First-principles data

When a surface Pt atom (bonded to 9 Pt, and to In of the adsorbate; level with the adsorbate-free surface's top heavy atom; one of 3 alike) beside reacted InMe3 (split into CH3In (on Pt) and 2 × CH3 (on Pt)) on adsorbate-free Pt (111) facet (adsorbed at an areal density of 0.94/nm²) is calculated with r2SCAN+rVV10 (remark: other products may be lower), the shortest bond length Pt-Pt is 2.74 Å, the longest bond length Pt-Pt is 2.86 Å and the bond length Pt-In (to the adsorbate) is 2.67 Å.